Calculated properties

When CaPdF₄ [#140] is calculated with r2SCAN, the highest polar longitudinal optical phonon frequency is 567 cm^-1.